Computed values

3C-SiC [F-43m], H on C's site, neutral, 1 unpaired electron, H relaxed off the site, 1e20 defects/cm³ / HSE06 (partly with r2SCAN force constants) + T-matrix and Boltzmann transport (remark: the same calculation in r2SCAN missed its lab check; leaves out scattering by the defect's spin or reorientation; from a small supercell, whose images affect the defect strongly) / mean phonon-defect scattering rate from the mass change alone (2 THz) 0.0096 ns⁻¹ / mean phonon-defect scattering rate from the mass change alone (3 THz) 0.049 ns⁻¹ / mean phonon-defect scattering rate from the mass change alone (4 THz) 0.15 ns⁻¹ / mean phonon-defect scattering rate from the mass change alone (6 THz) 0.78 ns⁻¹ / mean phonon-defect scattering rate from the mass change alone (8 THz) 2.9 ns⁻¹ / mean phonon-defect scattering rate from the mass change alone (12 THz) 6.4 ns⁻¹
C [Fd-3m], Sb on C's site, neutral, 1 unpaired electron, 1e20 defects/cm³ / PBEsol (partly with r2SCAN force constants) + T-matrix and Boltzmann transport (remark: the same calculation in r2SCAN missed its lab check; leaves out scattering by the defect's spin or reorientation; rough, as its electronic state depends on the k-points; the force constants are rough; sensitive to a small gap between the defect's levels) / mean phonon-defect scattering rate from the mass change alone (4 THz) 7.3 ns⁻¹ / mean phonon-defect scattering rate from the mass change alone (6 THz) 150 ns⁻¹ / mean phonon-defect scattering rate from the mass change alone (8 THz) 780 ns⁻¹ / mean phonon-defect scattering rate from the mass change alone (12 THz) 96 ns⁻¹ / mean phonon-defect scattering rate from the mass change alone (16 THz) 59 ns⁻¹ / mean phonon-defect scattering rate from the mass change alone (24 THz) 80 ns⁻¹
beta-Ga2O3, chlorine substituting for oxygen (Cl_O), O position with three nearest neighbors, two of them octahedral Ga, defect charge +1, 1E20 defects/cc, scattering by mobile carriers not included / r2SCAN + T-matrix and Boltzmann transport (remark: this method missed its lab check on dopants that give free carriers; the longest shear waves are probably too slow) / mean phonon-defect scattering rate from the mass change alone (1 THz) 0.0060 ns⁻¹
MgO, arsenic substituting for oxygen (As_O), charge state +1, 2 unpaired electrons, free-carrier scattering neglected, defect concentration 1 × 10²⁰ cm⁻³ / r2SCAN + T-matrix and Boltzmann transport (remark: this method missed its lab check on dopants that give free carriers; leaves out scattering by the defect's spin or reorientation) / mean phonon-defect scattering rate from the mass change alone (2 THz) 0.62 ns⁻¹ / mean phonon-defect scattering rate from the mass change alone (3 THz) 4.3 ns⁻¹ / mean phonon-defect scattering rate from the mass change alone (4 THz) 24 ns⁻¹ / mean phonon-defect scattering rate from the mass change alone (6 THz) 180 ns⁻¹ / mean phonon-defect scattering rate from the mass change alone (8 THz) 33 ns⁻¹ / mean phonon-defect scattering rate from the mass change alone (12 THz) 18 ns⁻¹